DFT results

Crystal; Symmetry; System; Functional; Result
ZnSr₂O₂Br₂; C2/m, monoclinic; on the lattice of Sr2ZnO2I2; GGA-PBEsol; "lowest optical phonon at the zone centre (negative if imaginary) 20.73 cm⁻¹; mean electronic relative permittivity 3.651; long-wavelength refractive index (mean over directions) 1.911"
Al₂BP₃; I4̄m2, tetragonal; -; GLLB-SC; calculated band gap 1.7 eV